First-principles data

Measurements on CdSe (P63mc) find a shear modulus of 15.3 GPa, a Young's modulus of 50 GPa, a C11 of 70.46 GPa (hexagonal, single crystal, 298 K), a C12 of 45.2 GPa (single crystal, 298 K) and a C13 of 38.9 GPa (hexagonal, single crystal, 298 K).
Task: estimate the GGA-PBE result for wurtzite cadmium(II) selenide [P63mc].
Answer: Hill-averaged shear modulus GH 14.90 GPa, Hill-averaged Young's modulus 40.30 GPa, elastic stiffness coefficient c11 66.51 GPa, elastic stiffness coefficient c12 37.94 GPa and elastic stiffness coefficient c13 31.17 GPa

Task: estimate the GGA-PBEsol result for W2TiRuO8 [P2/m] (+2% biaxial strain in the (001) plane).
Answer: atomic volume 10.9 Å³/atom